crystal, symmetry, theory, remark, hole conductivity effective mass (directional harmonic mean) [m₀]
Ag2Ga2TeS3, "C2, monoclinic", LDA, -, 0.232
CSbO3, "R-3m, rhombohedral", rVV10, doubtful, 0.909